Simulation summary

ωB97M-V//ωB97X-D3(BJ) predicts that gaseous XeF3 (name: xenon trifluoride) (remark: spin-contaminated) has a F 2p share of the orbital emptied by vertical ionization of 79 %, a Xe 5p share of the orbital emptied by vertical ionization of 18 % and a root-mean-square radius of the orbital emptied by vertical ionization of 1.4 Å.

ωB97M-V//ωB97X-D3(BJ) gives gaseous SbF5 (name: antimony pentafluoride) a F 2p share of the orbital emptied by vertical ionization of 100 % and a root-mean-square radius of the orbital emptied by vertical ionization of 1.9 Å.

ωB97M-V//ωB97X-D3(BJ) gives gaseous GaHF2 (name: difluorohydridogallium) a F 2p share of the orbital emptied by vertical ionization of 55 %, a H 1s share of the orbital emptied by vertical ionization of 33 %, a Ga 4s share of the orbital emptied by vertical ionization of 5 % and a root-mean-square radius of the orbital emptied by vertical ionization of 1.8 Å.

ωB97M-V//ωB97X-D3(BJ) predicts that gaseous MoF6 (name: molybdenum hexafluoride) has a F 2p share of the orbital emptied by vertical ionization of 100 % and a root-mean-square radius of the orbital emptied by vertical ionization of 1.7 Å.